- GaP (F-43m) with O on 3.12% of the P sites (7.7×10²⁰ cm⁻³), periodic array of neutral dopants, at the undoped r2SCAN lattice, no spin-orbit coupling: TASK on r2SCAN geometries (remark: not checked against measurements) calculated doping-induced band gap change between the host-like band edges 0.123 eV
- P6₃mc phase of InN with 2.78% of its nitrogen atoms replaced by selenium (8.9×10²⁰ cm⁻³), periodic array of neutral dopants, at the undoped r2SCAN lattice, no spin-orbit coupling: LAK on r2SCAN geometries (remark: the same calculation in HSE06 missed its lab check) calculated doping-induced band gap change between the host-like band edges 0.026 eV
- Br-substituted 2H-WSe2 (P63/mmc, 2.08% of Se replaced, N_Br = 6.7×10²⁰ cm⁻³), bulk layered crystal, periodic array of neutral dopants, at the undoped r2SCAN+rVV10 lattice, no spin-orbit coupling: r2SCAN on r2SCAN+rVV10 geometries (remark: the same calculation in HSE06 missed its lab check) calculated doping-induced band gap change between the host-like band edges -0.046 eV
- MgZnO2 in space group Pmc2₁ doped to 1.3×10²¹ cm⁻³ with In on the Zn sublattice (6.25% of sites), ordered alloy, periodic array of neutral dopants, at the undoped r2SCAN lattice, no spin-orbit coupling: TASK on r2SCAN geometries (remark: the same calculation in HSE06 missed its lab check) calculated doping-induced band gap change between the host-like band edges -0.297 eV
- Cl-substituted ZnSe (F-43m, 3.12% Cl occupancy on the Se site, 6.9×10²⁰ cm⁻³), periodic array of neutral dopants, at the undoped r2SCAN lattice, no spin-orbit coupling: HSE06 on r2SCAN geometries (remark: this method missed its lab check) calculated doping-induced band gap change between the host-like band edges -0.081 eV
- tellurium-doped diamond (Fd-3m, 0.781% of C sites substituted, 1.4×10²¹ cm⁻³), periodic array of neutral dopants, at the undoped r2SCAN lattice, site symmetry 3m, no spin-orbit coupling: HSE06 on r2SCAN geometries (remark: not checked against measurements; another form is close in energy, and other methods may prefer it; other states lie between the host-like edges) calculated doping-induced band gap change between the host-like band edges -0.101 eV, energy separation of filled and empty bands in the doped crystal at the calculated k-points 0.944 eV
- cubic BN (F-43m) with Ge on 1.56% of the B sites (1.3×10²¹ cm⁻³), periodic array of neutral dopants, at the undoped r2SCAN lattice, no spin-orbit coupling: TASK on r2SCAN geometries (remark: the same calculation in HSE06 missed its lab check) calculated doping-induced band gap change between the host-like band edges -0.116 eV
- MgZnO2 in space group Pmc2₁ doped to 1.3×10²¹ cm⁻³ with Zr on the Mg sublattice (6.25% of sites), ordered alloy, periodic array of neutral dopants, at the undoped r2SCAN lattice, no spin-orbit coupling: HSE06 on r2SCAN geometries (remark: this method missed its lab check) calculated doping-induced band gap change between the host-like band edges -0.279 eV
- anatase TiO2 (I41/amd) with Ce on 1.56% of the Ti sites (4.6×10²⁰ cm⁻³), periodic array of neutral dopants, at the undoped r2SCAN lattice, no spin-orbit coupling: LAK on r2SCAN geometries (remark: the same calculation in HSE06 missed its lab check) calculated doping-induced band gap change between the host-like band edges 0.024 eV
- Mg-substituted InSb (F-43m, 3.12% Mg occupancy on the In site, 4.5×10²⁰ cm⁻³), periodic array of neutral dopants, at the undoped r2SCAN+rVV10 lattice, no spin-orbit coupling: LAK on r2SCAN geometries (remark: the same calculation in HSE06 missed its lab check) calculated doping-induced band gap change between the host-like band edges 0.054 eV
- Al-substituted CdTe (F-43m, 3.12% Al occupancy on the Cd site, 4.5×10²⁰ cm⁻³), periodic array of neutral dopants, at the undoped r2SCAN+rVV10 lattice, no spin-orbit coupling: HSE06 on r2SCAN geometries (remark: this method missed its lab check) calculated doping-induced band gap change between the host-like band edges -0.061 eV
- C2/m β-Ga2O3 with 1.67% V substitution on the Ga sublattice (6.3×10²⁰ dopants/cm³), periodic array of neutral dopants, site beside 6 O, at the undoped r2SCAN lattice, no spin-orbit coupling: LAK on r2SCAN geometries (remark: not checked against measurements; other states lie between the host-like edges) calculated doping-induced band gap change between the host-like band edges 0.051 eV